Computed values

With r²SCAN, we obtain for Si: the Si(001) surface with 1 B, 2 Cl and 2 H added, structure dfc5cd a total energy change from the initial state of 0.05 eV.
With GGA-PBE, we obtain for the (010) surface of CrB-type LaGa in Cmcm an E_vac − E_F of 2.54 eV.